La-Sn compound LaSn [P21/m, monoclinic] / r2SCAN+SOC / average DOS within approximately ±0.4 eV of the Fermi level 0.726 states/eV per atom
La-Ir-Ag-Zn compound La2IrAgZn [P-1, triclinic] / rev-vdW-DF2 / average DOS within approximately ±0.4 eV of the Fermi level 0.672 states/eV per atom
HfCoGe2 (hafnium cobalt germanide) [P4/nmm, tetragonal], tungsten on the hafnium site, substituted fraction x = 1/8 / r2SCAN / average DOS within approximately ±0.4 eV of the Fermi level 0.484 states/eV per atom
PtB (platinum boride) [Fmmm, orthorhombic] / HSE12s / average DOS within approximately ±0.4 eV of the Fermi level 0.092 states/eV per atom
Heusler LiNi2Ge [Fm-3m, cubic], manganese on the nickel site, substituted fraction x = 1/16 / PBEsol / average DOS within approximately ±0.4 eV of the Fermi level 0.602 states/eV per atom / DOS spin polarization near EF -6.75 % / cell spin magnetic moment 3.91 μ_B / largest single-site spin moment (m_max) 2.833 μ_B
InCoSb (indium cobalt antimonide) [F-43m, cubic], nickel on the cobalt site, substituted fraction x = 1/8 / PBEsol / average DOS within approximately ±0.4 eV of the Fermi level 0.615 states/eV per atom
Ru-Cu-Zn compound RuCuZn2 [C2/m, monoclinic], neutral ruthenium vacancy defect, periodic cell with 36 atoms / PBEsol / average DOS within approximately ±0.4 eV of the Fermi level 0.487 states/eV per atom
Ba3Ti2MoO9 (barium titanium molybdenum oxide) [P-3m1, trigonal], neutral oxygen vacancy defect (next to 2 Ti), periodic cell with 30 atoms / HSE06 (remark: doubtful: the run may have ended in a false, metastable or unconverged electronic or spin state) / average DOS within approximately ±0.4 eV of the Fermi level 0.303 states/eV per atom